Q: What does GGA-PBEsol give for the band of the scissor of SiH2 bonded to two Si (one mode per cell) at the reacting site before the step Si2H5* → SiH* + SiH4(g) (at two bonded surface atoms (Si-Si2H5 and Si-H)) on otherwise hydrogen-terminated Si(110) surface (1.3 nm² surface cell) (remark: not checked against measurements)?
A: The infrared intensity (per cell, field normal to the surface) is 6.1 km/mol.

Task: estimate the r2SCAN+rVV10 result for the band of the bend of OH bonded to Si (the highest in wavenumber of 4 such; one mode per cell) at the reacting site before the step O-H* + HfCl4 → O-HfCl3* + HCl on amorphous SiO2 with a surface OH density of 4.1 nm⁻² (1.5 nm² surface cell) (remark: not checked against measurements; one small patch, and a learned potential made the glass).
Answer: infrared intensity (per cell, field normal to the surface) 8.0 km/mol